DFT results

1. Cs2Au3Sn in Pmma: r2SCAN meta-GGA net magnetic moment μ 0.0 Bohr magnetons per atom
2. (001)-oriented TaMo surface in Cmmm: r2SCAN+rVV10 surface energy 3.3 J/m^2
3. Ca5Si2N6 in C2/m, neutral nitrogen vacancy defect: r2SCAN meta-GGA vacancy-induced change in total magnetic moment 1 Bohr magnetons
4. U4Ni2C5 in Pmmm, (001) surface: r2SCAN meta-GGA surface energy 1.4 J/m^2
5. Nb12InSn3 in Pmmm, (122) surface: r2SCAN meta-GGA surface energy 1.9 J/m^2
6. SbO(PO4) in C2/c: r2SCAN+rVV10 ρ 4.49 g/cm^3, energy above the lowest-energy combination of other phases -106 meV/atom, atomization energy per atom 4.93 eV per atom
7. double perovskite Ca2ScSbO6: r2SCAN+rVV10 shear modulus 96 GPa, E-modulus 242 GPa
8. ordered Mg0.4375Hg0.5625O in C2/m, no spin: B3LYP calculated minimum direct energy gap 3.02 eV, ρ 8.05 g/cm^3
9. MgPdIn3 in I4mm: RPA on RPBE's orbitals, for r2SCAN+rVV10's lowest face surface formation energy calculated within the random-phase approximation (RPA) 0.59 J/m^2
10. dolerophanite (copper oxysulfate): r2SCAN meta-GGA noncollinear (NCL) energy gain ΔE vs. the lowest collinear (CL) state 0.0 meV per magnetic atom, noncollinear stabilization energy with the crystal structure held fixed 0.6 meV per magnetic atom, stabilisation energy of non-coplanar magnetic order with respect to the lowest-energy planar or collinear order 0.0 meV per magnetic atom, stabilization energy of the most stable spin configuration found, collinear or not, relative to the trial's own configuration 0.0 meV per magnetic atom, m_net per magnetic atom (spins free to rotate) 0.00 Bohr magnetons, magnetization allowing for noncollinear spins 0.00 T
11. CsSb2Se4 in P-1: r2SCAN+rVV10 ρ 5.29 g/cm^3, energy above the lowest-energy combination of other phases -17 meV/atom, atomization energy per atom 3.07 eV per atom
12. (0001)-oriented SrHf3N4 surface in P6_3/mmc: r2SCAN meta-GGA work function Φ 3.2 eV
13. (100)-oriented NaPaO3 surface in Pm-3m: r2SCAN meta-GGA ionization potential 4.1 eV
14. HfMn4P2 in P4_2/mnm, elements: metals: r2SCAN meta-GGA formation energy of the most stable exchange antisite pair 3.23 eV
15. magnesium germanium phosphide (MgGeP2) in I-42d: r2SCAN meta-GGA heat of formation -0.4 eV per atom
16. (111)-oriented TaNb2Si2 surface in P4/mbm: r2SCAN meta-GGA surface energy 2.3 J/m^2
17. CsTbCdTe3 in Cmcm: HSE06+D3 (remark: 4f levels left out) calculated bandgap energy 2.0 eV
18. NaNdO2 in I4_1/amd: r2SCAN meta-GGA average volume per atom 15 Å3/atom
19. GaTi3N2 in P6_3/mmc, dilute solid solution of ruthenium: r2SCAN meta-GGA enthalpy of dissolution per Ru atom 0.09 eV, solution energy of Ru referenced to its chemical potential at saturation 1.18 eV, change in crystal volume on incorporating a single ruthenium impurity -1.2 Å3
20. strontium thiocyanate (Sr(SCN)2) in C2/c: r2SCAN meta-GGA shear modulus 15 GPa, E-modulus 39 GPa
21. Cu2ZnSnTeSe3 in P1, carriers: holes: HSE06 with spin-orbit coupling where it matters, averaged at 300 K, over all directions average hole effective mass (HSE06) 0.47 m0
22. Fr3As2Cl9 in Pnma: HSE06 hybrid DFT calculated minimum direct energy gap 3.40 eV
23. Ta2VB4 in Immm, (112) surface: DFT (PBEsol) surface energy 3.1 J/m^2
24. Ag6ZnSn in Pmm2: r2SCAN meta-GGA bulk modulus 95 GPa